Computed values

Q: What does r²SCAN+rVV10 give for Mn substituting for Co at the coincidence interface of Si-terminated CoSi2(111) with two sheets of graphene (one solute atom per 1.10 nm², matched at 3:7 surface cells, rotated by 10.9°, graphene strained by 0.1% and 0.1%) (remark: not checked against measurements; an idealized interface, with no sites tried inside the graphene)?
A: The free surface segregation energy, bulk CoSi<sub>2</sub> substitutional site → CoSi<sub>2</sub> fracture surface (negative when surface-bound) is -0.46 eV.